Crystal & Symmetry & System & Theory & Electron affinity χ [eV] \\
\hline
BeZn$_3$S$_4$ (1 1 0) & I$\bar{4}$2m & terminated by ZnBeS$_2$ over S, from the bulk band edges & r2SCAN & 3.11 \\
In2GaAs3 & I-4m2 & (100) surface, ending in In2GaAs3 over In2GaAs3, from the bulk band edges & HSE06 & 4.60 \\
Bi$_2$Mn$_2$Ba (1 0 3) & I4/mmm & terminated by Mn over Bi, from the bulk band edges & r2SCAN+rVV10 & 3.39 \\
SrCu(OH)$_4$·H$_2$O (1 0 $\bar{1}$) & P2/c & terminated by H over a half-occupied layer of O and Cu, from the bulk band edges & HSE06 & 1.85 \\
ZrCoBi & F-43m & (111) surface, ending in Bi over Co, from the bulk band edges & HSE06 & 3.69 \\
ordered Cd$_{0.5}$Zn$_{0.5}$Te$_{0.5}$Se$_{0.5}$ (2 0 $\bar{1}$) & Cc & terminated by CdSe over ZnTe, from the bulk band edges & r2SCAN+rVV10 & 4.32 \\
C$_{12}$H$_{12}$CdN$_{12}$ (0 0 1) & P$\bar{1}$ & terminated by N over C (out of CH) and C, from the bulk band edges & HSE06 & 2.36 \\
Y$_2$CaSe$_2$S$_2$ (1 1 1) & P2/m & terminated by S over CaY$_2$Se$_2$, from the bulk band edges & HSE06 & 3.41 \\
Cd$_2$HgS$_3$ (0 1 0) & Cc & terminated by HgCdS$_2$ over Cd$_2$S$_2$, from the bulk band edges & HSE06 & 5.06 \\
stillwellite-type BaBPO$_5$ (21$\bar{3}$0) & - & terminated by O over a half-occupied layer of O, BaP (out of Ba$_2$BP$_2$O$_2$), O (out of 3 O), O (out of BO$_2$), O, a half-occupied layer of O, BaBP (out of Ba$_2$BP$_2$O$_2$), BO$_2$, O, 3 O, O, BO (out of BO$_2$) and BaP, from the bulk band edges & r2SCAN & 0.60 \\
MnSrBaSe$_3$ (0 0 1) & Pnma & terminated by Sr over Se, from the bulk band edges & HSE06 & 2.34 \\
CrTe$_3$ (1 0 0) & P2$_1$/c & terminated by Te over 2 Te, from the bulk band edges & HSE06 & 4.53 \\
PSe (1 0 $\bar{1}$) & P2$_1$/c & terminated by Se over P, from the bulk band edges & HSE06 & 3.18 \\
Cu2CoSiS4 & I-42m & (101) surface, ending in half a plane of Co over S, from the bulk band edges & r2SCAN & 5.16 \\
Zn$_2$SiO$_4$ (10$\bar{1}$1) & R$\bar{3}$ & terminated by O (out of ZnO) over Zn, Zn, O, Si, 2 O (out of 3 O) and 3 O, from the bulk band edges & HSE06 & 3.80 \\
chalcopyrite SnZnAs$_2$ (1 0 1) & I$\bar{4}$2d & terminated by a half-occupied layer of As over Zn, from the bulk band edges & HSE06 & 4.12 \\
NiP$_4$O$_{11}$ (0 1 0) & P2$_1$/c & terminated by O over O and O, from the bulk band edges & r2SCAN+U & 3.94 \\
Cu2InAlS4 & I-42m & (001) surface, ending in half a plane of Cu over 2 S, from the bulk band edges & HSE06 & 3.78 \\
ordered CuIn$_{0.5}$Ga$_{0.5}$Se$_2$ (1 0 1) & I$\bar{4}$ & terminated by Se over Ga, from the bulk band edges & r2SCAN & 4.85 \\
barite (BaSO$_4$) & - & (1 0 0) face, terminated by O (out of 3 O) over S, 2 O (out of 3 O), BaO, BaO and 3 O, from the bulk band edges & r2SCAN & 1.67 \\
Ag2Te4O11 & P-1 & (001) surface, ending in half a plane of Te over Ag, from the bulk band edges & HSE06 & 3.82 \\
Ag2CuVTe4 & P-42m & (001) surface, ending in half a plane of Cu over 2 Te, from the bulk band edges & HSE06 & 3.52 \\
defect chalcopyrite Al$_2$ZnTe$_4$ (1 0 0) & - & terminated by 2 Te over ZnAl$_2$, from the bulk band edges & HSE06 & 3.90 \\
Mg3HgSe4 & Pmn21 & (110) surface, ending in HgSe over MgSe, from the bulk band edges & HSE06 & 4.08 \\